Simulation summary

According to ωB97X-D3(BJ), gaseous SiCl4⁻ (doublet, anion of: silicon tetrachloride) has a length of the shortest bond between central Si and ligand Cl of 2.108 Å, a longest centre–ligand distance r_max(Si–Cl) of 2.250 Å, a θ_min(Cl–Si–Cl) of 97 degrees and a widest angle at silicon between two Si–Cl bonds of 157 degrees. At the transition-state theory on r2SCAN+rVV10 level, WCl5 adsorbed on W(110) (clean surface) (at a gas pressure of 10 Pa, in a 1.13 nm² simulation cell) (remark: a lower, reacted state exists) shows a log10(θ) at adsorption-desorption equilibrium for the intact molecule, 250 °C, reactions ignored of 0.0. According to HSE06-D3//r2SCAN+rVV10, SiMe2(NMe2)2 adsorbed on amorphous InGaZnO4 with 6.9 OH per nm² (0.86 intact molecules per nm²) (remark: not checked against measurements; one small patch, and a learned potential made the glass; the surface is metastable, as it has a lower form; a bond of the surface opens) has an adsorption energy (negative if bound) of -1.36 eV. At the LAK on r2SCAN geometries level, an O atom (neighbours Ga at 1.87 Å (which has 3 O), In at 2.17 Å (6 O), In at 2.21 Å (6 O); 2.49 Å from the defect) at an O vacancy (charge +1; the missing O was bonded to 1 In and 2 Ga; nearest metals Ga at 1.8 Å, Ga at 2.0 Å, In at 2.3 Å, In at 3.3 Å and Ga at 3.5 Å) in amorphous In-Ga-O with In:Ga = 1:2 (remark: a learned potential made the glass; it may ionize in a larger cell; this form is never the stable one in HSE06) shows an integrated s spin density within the atom's PAW sphere of 0.010 electrons and a p component of the local spin magnetization in the PAW sphere of 0.074 electrons. According to B3LYP-D4/C-PCM with no outer waters, [Fe(CN)₂(H₂O)₄]⁺ in aqueous solution (octahedral, sextet, ligand bound by 2 C; ligand, in any protonation state: cyanide) has a highest harmonic vibrational frequency of 3806 cm^-1. At the transition-state theory on ωB97M-V//r2SCAN+rVV10 with a CCSD(T) cluster correction level, the reaction CH3(g) + H* → CH4(g) (abstraction by a radical) at a surface Si atom on H-covered 4H-SiC(11-20) (1.07 nm² cell) (remark: r2SCAN+rVV10 missed its lab check on barriers) shows a log₁₀ of the rate of crossing the barrier from the gas, per free site, in s⁻¹, at p = 1 Torr and T = 1100 °C of 3.2, a log₁₀ of the rate of crossing the barrier from the gas, per free site, in s⁻¹, at p = 1 Torr and T = 1350 °C of 3.5 and a log₁₀ of the rate of crossing the barrier from the gas, per free site, in s⁻¹, at p = 1 Torr and T = 1600 °C of 3.7. At the RPBE-D3//r2SCAN+rVV10 level, H2S adsorbed on GaN(0001), with H on three in four of the top Ga atoms (0.95 intact molecules per nm²) (remark: not checked against measurements; the slab has an unscreened polarization field) shows an adsorption energy (negative if bound) of -1.14 eV. According to r²SCAN, an In atom (bonded to 6 O at 2.16 to 2.28 Å) in amorphous mixed oxide of indium, gallium and zinc in the atomic proportions 5:1:3 (pristine, quenched model 1) (remark: such values missed their lab check, which had only other elements; a learned potential made the glass) has a ¹¹⁵In nuclear quadrupole coupling constant (C_Q) of -144 MHz and an EFG asymmetry parameter η of 0.23. At the transition-state theory on RPBE//r2SCAN+rVV10 level, the etch step (*Si)3SiCl + HF(g) → (*Si)2SiClF + *SiH (HF breaking the Si-Si back bond) on Si(111) with one Cl bonded to every outermost Si atom (surface unit cell of 1.15 nm²) (remark: r2SCAN+rVV10 missed its lab check on barriers; a higher saddle may lie on the way; other bonds change too) shows a log10 of the rate per vacant site in s⁻¹ for barrier crossing from the gas phase, 1 Torr and 25 °C of -40.8, a log10 of the rate per vacant site in s⁻¹ for barrier crossing from the gas phase, 1 Torr and 250 °C of -22.2 and a log10 of the rate per vacant site in s⁻¹ for barrier crossing from the gas phase, 1 Torr and 600 °C of -12.1. At the rev-vdW-DF2 level, an atomic Cl adlayer on Si-terminated hexagonal MoSi₂(101̄1) (1.07 nm² surface supercell) (remark: the surface itself rearranges; at best metastable in rev-vdW-DF2; may be far too high, as forms that rebuild the surface were set aside) shows a work function Φ at 13.1 nm⁻² of 5.62 eV and an adsorbate Bader charge, averaged over the adlayer, at 13.1 adsorbates/nm² of -0.68 e. According to r2SCAN+rVV10, P42/nmc-phase Hf₀.₅Zr₀.₅O₂ whose cation sites are 6.25% Sc and whose O sites are 1.56% vacant, the vacancies compensating the dopant (in-plane cell vectors of the polar phase's (111) plane scaled by -1% biaxial strain, own orientation of lowest energy, one special quasi-random Hf₁₅Zr₁₅Sc₂O₆₃ cell) has an effective coordination number around Sc of 6.1, an average bond distance of Sc to its bonded neighbors of 2.134 Å, an effective coordination number around Hf of 6.6, an average bond distance of Hf to its bonded neighbors of 2.131 Å, an effective coordination number around Zr of 6.7 and an average bond distance of Zr to its bonded neighbors of 2.153 Å. At the ωB97M-V//ωB97X-D3(BJ) level, the gas-phase dissociation Si(SiMe3)Cl2⁻ → Si(SiMe3)Cl + Cl⁻ (remark: not checked against measurements) shows a dissociation energy at 0 K of 2.33 eV. At the r2SCAN+rVV10 with HSE06 band edges level, Mn on W's site in 2H-WS2 (space group P63/mmc) (in the growth that favours it most, with chemical potentials relative to the elements of -2.13 eV for Mn and -2.34 eV for W) (remark: not checked against measurements) shows a formation energy at the VBM for charge state +1 of 1.52 eV, a formation energy at the VBM for charge state 0 of 1.77 eV, a formation energy at the VBM for charge state -1 of 2.67 eV, a formation energy at the VBM for charge state -2 of 4.11 eV and a formation energy (EF = Eg/2) of 1.77 eV. According to ωB97M-V//ωB97X-D3(BJ), the gas-phase silylation reaction PtCl₂(CO)₂ + SiH₂Cl₂ → Pt(SiHCl₂)Cl(CO)₂ + HCl has an Eckart tunnelling correction κ for the highest-energy TS at 100 °C of 1, an Eckart tunnelling correction κ for the highest-energy TS at 200 °C of 1, an Eckart tunnelling correction κ for the highest-energy TS at 300 °C of 1 and an Eckart tunnelling correction κ for the highest-energy TS at 400 °C of 1. According to HSE06 on r2SCAN geometries, an extra La atom in organosilicate glass (SiCOH) with two methyl groups to three Si (charge +2, Fermi level at mid-gap, mean over cells' lowest sites) (remark: not checked against measurements; the glass is a bond-switching model) has an E_sol (ref. free La atom) of -3.63 eV. At the r²SCAN level, Zr at the Σ3 (110) twist grain boundary in bcc Mo (one solute atom per 0.84 nm²) (remark: this method missed its lab check) shows a minimum segregation energy over all sites, relative to a substitutional site in bulk Mo (negative if bound) of 0.02 eV.